Crystal, Space group, System, Method, Remark, Surface energy [J/m²]
(100)-oriented tetragonal FeCl₂ surface, No. 136, 11.9 Å film, MACE-MPA-0 (machine-learned potential), not the ground state, -0.1
(110)-oriented cubic Li₃As surface, No. 225, 15.2 Å film, vdW-DF, doubtful: it includes the strain energy of another functional's geometry, 0.8
(112̄0)-oriented β-MoB₂ surface, -, 9.1 Å film, PBE, -, 3.0
(010)-oriented monoclinic SnNiLa₂O₆ surface, No. 14, 11.6 Å film, PBE, -, 1.0
(100)-oriented orthorhombic PtZrGe₂ surface, No. 31, 8.2 Å film, PBE, doubtful: it includes the strain energy of another functional's geometry, 1.1
(110)-oriented chalcopyrite InCuS₂ surface, -, 9.9 Å film, PBEsol+U, doubtful: it includes the strain energy of another functional's geometry, 0.5
(112̄0)-oriented hexagonal ReVB₄ surface, No. 187, 4.3 Å film, MACE-MPA-0 (machine-learned potential), -, 2.8
(110)-oriented orthorhombic NiCo₂FeB₂ surface, No. 42, 5.4 Å film, PET-OMat-S (machine-learned potential), -, 2.5